When monoclinic ordered Cd₀.₂₅Hg₀.₂₅Zn₀.₅S (C2) is calculated with PBE0-1/3, the computed band gap is 3.38 eV.
We ran HSE06+D3 on hexagonal MoSe₆W₂ (P6̄m2) (ε_biax = +0.75% in the (0001) plane) and found that its computed band gap is 1.50 eV.
We ran PBE0 on monoclinic Ba₂O₉SrTi₃ (Cm) and found that its computed band gap is 4.27 eV.
We ran WC on tetragonal Fe₄Mn₅Rh (P4/mmm) and found that its computed band gap is 0.00 eV.
When Y4Hf3 (I4/mmm) is calculated with DFT (LDA), the computed band gap is 0.00 eV.
When Ca2AuO2Cl (R-3m) (+1% biaxial strain in the (0001) plane) is calculated with DFT-HSE06 (remark: doubtful: the k-points may have missed a band edge, or a crossing of bands), the computed band gap is 4.08 eV.
When MgCd3STe3 (R3m) is calculated with PBEsol+D3(BJ)+SOC, the computed band gap is 0.19 eV.
When orthorhombic CdCu₂Se₄Ti (Amm2) is calculated with DFT-r2SCAN (remark: doubtful: the gap is so narrow that the bands may be crossed or inverted), the computed band gap is 0.03 eV.
When MgSn3S4 (R-3m) (on the lattice of MgPb3S4) is calculated with DFT-HSE06, the computed band gap is 0.24 eV.
When hexagonal ordered K₀.₅Rb₀.₅LaO₂ (P6̄m2) is calculated with DFT-PBEsol, the computed band gap is 3.62 eV.
We ran r2SCAN+rVV10 on rhombohedral PoSe₂ (R3̄m) (+1% axial strain in the [11̄00] direction) and found that its computed band gap is 0.55 eV.
We ran DFT-r2SCAN on Li3SbS4 (I4/mmm) (at 3 GPa) and found that its computed band gap is 0.00 eV.
We ran PBEsol+SOC on orthorhombic Mn₂Ni₃Pd₃ (Pmmm) and found that its computed band gap is 0.00 eV.
When tetragonal Br₄Cs₂F₂Mn (I4/mmm) (constrained to the Cs₂MnF₂Cl₄ lattice) is calculated with GAM, the computed band gap is 0.00 eV.
When orthorhombic AuCo₄Cu₅Hf₆ (Amm2) (-0.8% axial strain in the [001] direction) is calculated with MS0, the computed band gap is 0.00 eV.
When orthorhombic AgBiSn (Fddd) (constrained to the AuSnBi lattice) is calculated with SG4, the computed band gap is 0.00 eV.